First-principles data

Si(111), with one H on each top Si atom, surface Si atom (bonded to 3 Si, and to C of the adsorbate; level with the adsorbate-free surface's top heavy atom) beside reacted CH2 (turned into CH3 (with H from the slab, on Si)), coverage 0.87 per nm²; HSE06 ΔSCF on r2SCAN+rVV10 geometries (remark: other products may be lower); E<sub>B</sub>(Si 2p3/2) (adsorbate-free surface E<sub>vac</sub> = 0, calibrated to one experimental line) 104.22 eV; Si 2p3/2 binding energy shift relative to the substrate peak 0.16 eV